Computed values

Task: estimate the r2SCAN result for MoO3 [Pm-3m].
Answer: rate of change of the band gap with pressure 4.1 meV/GPa, calculated volume deformation potential of the band gap a_V -0.94 eV, calculated logarithmic volume derivative of the minimum direct bandgap -1.56 eV and bulk modulus −V(∂P/∂V) 231 GPa

Q: What does r2SCAN give for MnPt14Ta [P4/mmm, no. 123]?
A: The N(E_F) with SOC is 1.00 per eV per atom and the atomization energy per atom with SOC is 5.51 eV atom⁻¹.